Calculated properties

Within r2SCAN, Pt2Ti (I4/mmm) is found to have a total magnetic moment per atom of 0.00 Bohr magnetons per atom. O8Ti3Zn2 (P63mc) was studied in r2SCANh, where its total magnetic moment per atom equals 0.00 Bohr magnetons per atom. CuInS5Zn3 (P1) was studied in r2SCAN+rVV10, where its total magnetic moment per atom equals 0.00 Bohr magnetons per atom. Within r2SCAN, BiO3Sr (R3) is found to have a total magnetic moment per atom of 0.00 Bohr magnetons per atom. CdZr (P4/nmm) was studied in r2SCAN, where its total magnetic moment per atom equals 0.00 Bohr magnetons per atom. Within r2SCAN, Ba6In2O (P21/c) (remark: the magnetic order is undecided) is found to have a total magnetic moment per atom of 0.08 Bohr magnetons per atom. AgPd2Se3 (P-3m1) was studied in r2SCAN, where its total magnetic moment per atom equals 0.00 Bohr magnetons per atom. Within r2SCAN, Ag5Au5Zn2 (C2/m) is found to have a total magnetic moment per atom of 0.00 Bohr magnetons per atom.